Computed values

Compound	Space group	Theory	εs
Cr1 F7 Rb3	#127	r²SCAN+U and HSE06	8.0
As2 Cs2 Sn1	#72	r²SCAN and r²SCAN+rVV10	10.2
Cs1 Cu1 O2	#63	r²SCAN	6.9
Ag1 Al1 O8 S2	#12	r²SCAN	7.5
NbS2F2	P-1	r²SCAN and r²SCAN+rVV10	6.4
Ge1 Hg1 Se4 Sr1	#40	r²SCAN and r²SCAN+rVV10	13.7
K2 O4 Zn3	#15	r²SCAN	9.7
ordered Ba0.8Sr0.2SnO3	#123	r²SCAN	22.4
La4 O7 Se3 Si2	#141	r²SCAN	17.9
Au1 O2 Rh1	#194	r²SCAN	13.5
Fe3 O8 V1 Zn2	#12	r²SCAN+U and HSE06	14.9
Er1 Rb1 S2	#166	r²SCAN and r²SCAN+rVV10	10.8
elpasolite Cs2AgBiCl6	-	r²SCAN and r²SCAN+rVV10	10.1
USiO4	I41/amd	r²SCAN+U and HSE06	12.9
Ir1 Li4 O5	#2	PBEsol+U	21.4
Ba2 F2 Mn2 O1 Se2	#139	r²SCAN and HSE06	18.1
AgBS2	P21	r²SCAN	8.3
ordered W0.75Mo0.25Se2	#187	r²SCAN and r²SCAN+rVV10	12.2
Ba1 F22 Sb2 Xe5	#69	r²SCAN	5.8
Mg2 Ni3 O8	#12	r²SCAN+U	11.6
La2 Mg1 O4	#64	r²SCAN	34.9
B6 Ba2 O12 Pb1	#167	r²SCAN	10.4
Mg2 O3 V1	#71	r²SCAN+U and HSE06	9.3
Na1 Nd1 O8 S2	#2	r²SCAN	7.7
Br1 Cd1 S2 Sb1	#12	r²SCAN	34.4
O4 Si1 Th1	#14	r²SCAN	17.5
Bi1 In2 Ir1 O8	#65	r²SCAN and PBEsol+U	20.5
Li-exchanged natrolite (Li2Al2Si3O10·2H2O)	-	r²SCAN	6.1
ordered W0.5Mo0.5Se0.5S1.5	#156	r²SCAN and r²SCAN+rVV10	11.7
Mo1 O4 Tl2	#5	r²SCAN	19.9
Ag1 Ba1 F6 Pd1	#1	r²SCAN and HSE06	11.3
Cs1 I3 Mn1	#194	r²SCAN+U+rVV10 and HSE06	8.7